{"formula": "trigonal Si3N4 (10-10)/cubic PbTiO3 (110) junction", "xc": "r2SCAN+rVV10", "work of separation [J/m²]": 3.27, "shortest distance across [Å]": 1.65, "interface dipole [eV]": 2.44}
{"formula": "cubic PbF2 (110)/cuprite Cu2O (110) junction", "xc": "r2SCAN+rVV10", "shortest distance across [Å]": 1.85}